Calculated properties

When CsBaCrF6 (cesium barium chromium fluoride) in P6_3mc (gap: own, wavelength: 589, thickness: 500) is calculated with r2SCAN+U with independent particles and r2SCAN+U's gap, the ion-clamped dielectric constant within the independent-particle approximation (IPA) is 2.61.
When RaPtI6 (radium platinum iodide) in C2/c (gap: HSE06, wavelength: 589, thickness: 500) is calculated with r2SCAN+rVV10 with independent particles and HSE06's gap, the ion-clamped dielectric constant within the independent-particle approximation (IPA) is 7.84.